Simulation summary

LDA run on C6H12N2S4Sn (C2/c) (remark: doubtful: it relaxed to a cell whose proportions differ from the given one's by over 8%) finished: formation energy per atom = -0.28 eV atom⁻¹
LDA run on Sc3InSe3S3 (R3) (remark: doubtful: it includes the strain energy of another functional's geometry) finished: formation energy per atom = -1.50 eV atom⁻¹
SevenNet-l3i5 (machine-learned potential) run on CaRhP (P42/mmc) finished: formation energy per atom = -0.52 eV atom⁻¹
LDA run on Fe3Al4 (I4/mmm) (remark: doubtful: it includes the strain energy of another functional's geometry) finished: formation energy per atom = -0.25 eV atom⁻¹
r²SCAN run on Hf3O (R32) finished: formation energy per atom = -1.51 eV atom⁻¹
r²SCAN run on PtTl2F6 (P-3m1) finished: formation energy per atom = -1.85 eV atom⁻¹
MACE-MPA-0 (machine-learned potential) run on Sc4ZrAg (P4/mmm) finished: formation energy per atom = -0.06 eV atom⁻¹
RPA@r2SCAN run on Ca2MnO4 (I4/mmm) (remark: not the ground state) finished: formation energy per atom = -2.74 eV atom⁻¹